Compound, Case, Functional, Remark, Isotropic ¹¹⁵In hyperfine coupling a [MHz], Axial ¹¹⁵In hyperfine coupling b (A∥ = a + 2b) [MHz]
bixbyite indium oxide, "molybdenum dopant on an indium site, charge +1, spin 1, on the In site with 6 O at a mean 2.19 Å, about C2 symmetry, nucleus: In with 6 O at 2.11 to 2.24 Å, 3.85 Å from the atom with the most spin, mean of 2 alike", r2SCAN on HSE06 geometries, "rough, as it's sensitive to the k-mesh; the isotropic part lacks core polarization", 12.7, 0.37